Simulation summary

crystal & space group & system & functional & remark & result \\
\hline
RuAl & Pm-3m & Al on Ru's site & RPBE + defect scattering theory & not checked against measurements & residual resistivity increase per at.% of defects, dilute limit 7.25 μΩ cm per at.% \\
gas-phase dissociative electron attachment e⁻ + IrCp(CO)(OH2) → IrCp(CO)⁻ + H2O & - & - & PBE0-D3(BJ)//ωB97X-D3(BJ) & not checked against measurements & reaction threshold energy from thermochemistry at 0 K -0.76 eV \\
hydroxylated monoclinic HfO2(001), with 7.6 bridging OH per nm², after replacing 1.9 OH per nm² by Cl & - & 1.05 nm² cell & r²SCAN+rVV10 & - & E_VBM − E_vac of the slab -7.06 eV; conduction band minimum of the slab relative to vacuum -2.51 eV \\
wurtzite AlN(0001) capacitor with short-circuited Cu(111) electrodes & - & 8 cation planes thick, fcc Cu strained to fit the film, abrupt single-domain model & RPBE on r²SCAN+rVV10 geometries & not checked against measurements & out-of-plane electric field in the film (negative when opposite to the polarization) -2.1 MV/cm \\